Task: estimate the GGA-PBE result for C1b MnNiSb.
Answer: magnetization M 1.3 Bohr magnetons per atom
In experiments on it, the saturation moment per atom is 1.33 μB (C1_b half-Heusler).

Task: estimate the GGA-PBE result for inverse Heusler Mn₂RuSi (remark: doubtful).
Answer: magnetization M 0.5 Bohr magnetons per atom

Q: What does GGA-PBEsol give for Bi1 Mn1 Sn1 (Fmmm, No. 69)?
A: The magnetization M is 1.0 Bohr magnetons per atom.

Task: estimate the GGA-PBEsol result for rutile chromium dioxide.
Answer: magnetization M 0.7 Bohr magnetons per atom
Experiment gives it a saturation moment per atom of 0.667 μB (tetragonal, low temperature).

Q: What does DFT-LDA give for Co2 Fe1 Ni1 (P2/m, No. 10)?
A: The magnetization M is 1.6 Bohr magnetons per atom.

Task: estimate the r²SCAN result for H6 La1 Nd1 (R3̄m, No. 166).
Answer: magnetization M 0.4 Bohr magnetons per atom

Q: What does PBE+D2 give for Al1 Co1 Cu1 (Pm, No. 6) (at a pressure of 7.5 GPa)?
A: The magnetization M is 0.2 Bohr magnetons per atom.

Q: What does r²SCAN give for ordered NaMnP₀.₅As₀.₅ (P4mm, No. 99) (antiferromagnetic order between adjacent (001) planes)?
A: The magnetization M is 0.0 Bohr magnetons per atom.

Q: What does GGA-PBEsol give for dimanganese antimonide (P4/nmm, No. 129) (antiferromagnetic order between adjacent (100) planes)?
A: The magnetization M is 0.0 Bohr magnetons per atom.
In experiments on Mn2Sb (P4/nmm), the saturation moment per atom is 0.624 μB.

Task: estimate the r²SCAN result for Co2ZrSnH6 (Amm2) (spins ferromagnetic).
Answer: magnetization M 0.3 Bohr magnetons per atom

Q: What does r²SCAN give for C1 Co2 Fe1 Sn1 (P4/mmm, No. 123)?
A: The magnetization M is 0.6 Bohr magnetons per atom.

Q: What does GGA-PBE give for B4 Co1 Fe3 (Pm, No. 6) (uniaxially strained by +2% along [001])?
A: The magnetization M is 0.4 Bohr magnetons per atom.